Formula & Space group & Functional & VB1–VB2 splitting [eV] \\
\hline
monoclinic AgGaO(SeO$_4$) & C2/c, monoclinic & DFT-r2SCAN & 0.32 \\
orthorhombic zinc monoantimonide & - & r2SCAN+rVV10 & 0.00 \\
orthorhombic Rb$_2$PdPt$_2$S$_4$ & Fmmm, orthorhombic & r2SCAN+rVV10 & 0.70 \\
monoclinic C$_5$H$_4$BrClCuN & P2$_1$/c, monoclinic & r2SCAN+rVV10 & 0.00 \\
trigonal Rb$_3$BiV$_2$O$_8$ & P$\bar{3}$m1, trigonal & DFT-r2SCAN & 0.12 \\
tetragonal VBO$_4$ & I$\bar{4}$, tetragonal & DFT-r2SCAN & 0.00 \\
RbCa(CO3)F & P-62m & DFT-r2SCAN & 0.74 \\
MgSnMoO6 & P42nm & DFT-r2SCAN & 0.26 \\
orthorhombic AgPdAuO$_4$ & Imma, orthorhombic & DFT-r2SCAN & 0.14 \\
monoclinic C$_7$H$_6$AgF$_3$N$_4$O$_3$S & P2$_1$, monoclinic & r2SCAN+rVV10 & 0.00 \\
BaWN3 & P1 & DFT-r2SCAN & 0.15 \\
trigonal Ba$_2$Cd$_2$O$_2$TeSe & P3m1, trigonal & r2SCAN+rVV10 & 0.00 \\
ilmenite magnesium metastannate & - & DFT-r2SCAN & 0.00 \\
NaAg(NO3)2 & C2/c & DFT-r2SCAN & 0.00 \\
tetragonal Sr$_4$CaAu$_2$O$_8$ & I4/mmm, tetragonal & DFT-r2SCAN & 0.17 \\
tetragonal LiAlGeS$_4$ & I$\bar{4}$, tetragonal & DFT-r2SCAN & 0.01 \\
triclinic C$_{38}$H$_{34}$N$_6$O$_2$ & P$\bar{1}$, triclinic & r2SCAN+rVV10 & 1.07 \\
triclinic C$_{14}$H$_{40}$N$_6$O$_{16}$ & P$\bar{1}$, triclinic & r2SCAN+rVV10 & 0.02 \\
monoclinic TlCu$_3$S$_2$ & C2/m, monoclinic & DFT-r2SCAN & 0.06 \\
monoclinic AgGa$_5$Te$_8$ & C2, monoclinic & r2SCAN+rVV10 & 0.05 \\
rhombohedral GaPO$_4$ (gallium phosphate) & R$\bar{3}$, rhombohedral & DFT-r2SCAN & 0.00 \\
normal spinel magnesium aluminate & - & DFT-r2SCAN & 0.00 \\
monoclinic In$_2$RuI$_8$ & C2/m, monoclinic & r2SCAN+rVV10 & 0.04 \\
Rb2CeAg2Se4 & C2/m & r2SCAN+rVV10 & 0.37 \\
monoclinic RbSb$_2$O$_4$(PO$_4$) & C2/c, monoclinic & DFT-r2SCAN & 0.00 \\
trigonal K$_2$OsCdH$_6$ & P$\bar{3}$m1, trigonal & DFT-r2SCAN & 0.00 \\
triclinic C$_{19}$H$_{15}$FO$_2$ & P$\bar{1}$, triclinic & r2SCAN+rVV10 & 0.01 \\
orthorhombic Cs$_2$ZnPb & Cmcm, orthorhombic & DFT-r2SCAN & 0.36 \\
tetragonal Sr$_4$HgF$_{10}$ & I4/m, tetragonal & DFT-r2SCAN & 0.00 \\
monoclinic KSrPSe$_4$ & P2$_1$/m, monoclinic & r2SCAN+rVV10 & 0.11 \\
tetragonal LiClO$_2$ (lithium chlorite) & P4$_2$/ncm, tetragonal & r2SCAN+rVV10 & 0.00 \\
rhombohedral Na$_2$AgYBr$_6$ & R3, rhombohedral & r2SCAN+rVV10 & 0.00 \\